With RPBE//r2SCAN+rVV10, we obtain for the removal of one surface atom as AlBr3(g) on initially bare α-Al2O3(0001), after replacing 5.1 O per nm² by 2 Br each (1.37 nm² cell) (remark: not checked against measurements; a rebuilt layer, which a real surface needn't reach; an upper bound) an energy cost of removal at the easiest site found, with any ligands abstracted from the surface of -0.23 eV.

Calculations on Ni_Rh in RhSi(011) (structure type MnP, Si termination, depth 0.5 Å) (lattice parameters b < a < c) with RPBE on rescaled rev-vdW-DF2 geometries (remark: the same calculation in rev-vdW-DF2 missed its lab check on pure metals) yield a substitutional defect formation energy E_f (μ_Ni from ferromagnetic bulk Ni, μ_Rh from bulk Rh) of 0.53 eV and a segregation energy relative to the equivalent site 3.3 Å below the surface (negative if this site is favored) of -0.10 eV.

With rev-vdW-DF2, we obtain for the reaction CH2* + O* → CH* + OH* on Cu(111) a C–H distance in the transition state, breaking bond of 1.42 Å, a forming H-O bond distance at the TS of 1.24 Å, a ν‡ (magnitude of the imaginary frequency, fixed slab) of 1551 cm^-1, a net Bader charge of the adsorbate at the transition state of -1.24 e and a ZPE correction to the forward barrier of -0.12 eV.

With PW6B95-D3(BJ)//ωB97X-D3(BJ), we obtain for the silylation channel of the gas-phase ReF6 + SiH4 reaction leading to Re(SiH3)F5 + HF (remark: not checked against measurements; strong spin-orbit coupling is left out) a ΔH_rxn at 298 K of 45.9 kJ/mol.